With LDA, we obtain for SAt (P$\bar{1}$, triclinic) (remark: doubtful: it relaxed to a cell whose proportions differ from the given one's by over 8%) a lowest optical-branch frequency at the BZ center (negative for an imaginary mode) of 45.57 cm-1.
With r2SCAN, we obtain for KNaLiVSe$_{4}$ (I$\bar{4}$, tetragonal) a crystal density of 3.293 g/cm³, a mean NN distance of 2.545 Å, a length of lattice vector a of 7.163 Å, a unit-cell edge length c of 8.567 Å, a mean Na–neighbor distance (4 nearest neighbors) of 2.906 Å and a mean Li–neighbor distance (4 nearest neighbors) of 2.600 Å.
Calculations on thortveitite-type Sc$_{2}$Ge$_{2}$O$_{7}$ with HSE06 yield a lowest optical-branch frequency at the BZ center (negative for an imaginary mode) of 52.01 cm-1.
Calculations on Sc$_{2}$CdIn (Fm$\bar{3}$m, cubic) with r2SCAN+SOC yield a mean atomic volume of 22.0 Å³ per atom.
Calculations on As2EuMg2 (P-3m1) ((0001) plane strained biaxially by -1.5%) with PBEsol (remark: without LO-TO splitting) yield a highest optical phonon frequency at Γ of 286 cm-1.
Calculations on Y$_{2}$AsN (P4/mmm, tetragonal) with HSE06 yield a calculated E$_{g}$ of 0.00 eV.
With HSE06, we obtain for ordered KTe$_{0.5}$S$_{1.5}$ (Cc, monoclinic) a calculated E$_{g}$ of 3.19 eV.
With HSE06, we obtain for Sn$_{2}$Sc$_{2}$S$_{5}$ (P$\bar{3}$m1, trigonal) a calculated direct band gap of 1.118 eV.
Calculations on La$_{2}$PtAl$_{3}$ (R$\bar{3}$m, rhombohedral) with r2SCAN yield a density of states within about 0.2 eV of the Fermi energy of 0.512 states/eV per atom, a direction-averaged Drude plasma frequency of 4.153 eV, an intraband plasma frequency ω$_{p}$ (E ∥ ab) of 3.967 eV, a c-axis unscreened plasma energy of 4.502 eV, a direction-averaged ρλ of 16.89 10⁻¹⁶ Ω m² and a bulk resistivity × MFP, basal plane of 18.54 10⁻¹⁶ Ω m².
Calculations on GaB$_{2}$NP$_{2}$ (P3m1, trigonal) with HSE06 (remark: doubtful: it includes the strain energy of another functional's geometry) yield a ΔH$_{f}$ of -0.50 eV per atom.
Calculations on scheelite-type ZrGeO$_{4}$ with LAK yield a calculated E$_{g}$ of 4.81 eV.
Calculations on KLiS (P4/nmm, tetragonal) with PBEsol yield a ΔH$_{f}$ of -1.27 eV per atom.
With PET-OMat-S (machine-learned potential), we obtain for HfSnS2 (R-3m) (remark: without LO-TO splitting) a highest optical phonon frequency at Γ of 351 cm-1.
With PBEsol+DMFT, we obtain for 3R-NbSe$_{2}$ a maximum PM-phase persistent d-shell moment of 0.284 Bohr magnetons, a largest instantaneous d-shell magnetic moment of 1.712 Bohr magnetons and an effective mass enhancement of 1.194.
Calculations on CaSn2Ge2 (C2/m) with r2SCAN yield a mean atomic volume of 26.4 Å³ per atom.
Calculations on ordered Si$_{0.5}$Ge$_{0.5}$ (P6$_{3}$mc, hexagonal) (+1% biaxial strain in the (10-10) plane) with HSE06 yield a mean atomic volume of 21.7 Å³ per atom.
With HSE06, we obtain for HfZrMoAu (F$\bar{4}$3m, cubic) a bulk modulus B of 163 GPa.
With WC, we obtain for Be$_{2}$ZnSSe$_{2}$ (Cmc2$_{1}$, orthorhombic) a calculated E$_{g}$ of 3.05 eV.
With PBEsol, we obtain for NbCo$_{4}$Al (F$\bar{4}$3m, cubic) (+1.5% uniaxial strain along [001]) a density of states within about 0.2 eV of the Fermi energy of 1.239 states/eV per atom, a total energy per atom referenced to zero strain of 1.777 meV/atom and a uniaxial tensile stress (negative in compression) of 3.163 GPa.
With PBEsol, we obtain for InTaO$_{4}$ (F$\bar{4}$3m, cubic) a total (electronic + ionic) dielectric constant of 3.8.
Calculations on RuIr (P4/nmm) with PBEsol+SOC yield a density of states within about 0.2 eV of the Fermi energy of 0.907 states/eV per atom and an average band velocity magnitude at E$_{F}$ of 6.035 10⁵ m/s.
With PBEsol, we obtain for HfIr$_{2}$Zn (Fm$\bar{3}$m, cubic) an electron-phonon coupling constant λ of 0.048 and a conduction-electron mean free path at 300 K of 68.56 nm.
Calculations on SrCr$_{2}$C$_{2}$ (I4/mmm, tetragonal) (+1% biaxial strain in the (001) plane, other dimensions held) with PBEsol+DMFT yield a calculated E$_{g}$ of 0.00 eV.
Calculations on Li$_{2}$RaGeSe$_{4}$ (I$\bar{4}$2m, tetragonal) (+1.6% biaxial strain in the (001) plane, other dimensions held) with PBEsol yield a total energy per atom referenced to zero strain of 3.669 meV/atom and a mean biaxial stress (tension positive) of 1.356 GPa.